Calculated properties

Q: What does transition-state theory on optB88-vdW//r2SCAN+rVV10 (no better than guessing on published processes) give for the initial uptake of B2H6 with no inhibitor on bare Si(100), with buckled dimers (p(2×2)) versus methylated amorphous SiO2 (a model of SiOCH), with 2.8 Si-CH3 and 1.4 OH per nm² (precursor partial pressure 10 Pa) (remark: r2SCAN+rVV10 missed its lab check on sticking probabilities; first steps on ideal surfaces, not a film's selectivity; one patch of a glass that a learned potential made; the limits are for a further step that takes 1 s or no time; the slab may have a lower form; this approach missed its lab check on selectivity; uptake on bare Si may be too low)?
A: The log10(uptake rate on bare Si / uptake rate on SiOCH) at 400 °C (lower bound) is 4.4, the log10(uptake rate on bare Si / uptake rate on SiOCH) at 500 °C (lower bound) is 2.1, the log10(uptake rate on bare Si / uptake rate on SiOCH) at 600 °C (lower bound) is 0.4, the upper limit of log10 selectivity (ratio of uptake rates) for bare Si over SiOCH at 400 °C is 7.0, the upper limit of log10 selectivity (ratio of uptake rates) for bare Si over SiOCH at 500 °C is 6.0 and the upper limit of log10 selectivity (ratio of uptake rates) for bare Si over SiOCH at 600 °C is 5.2.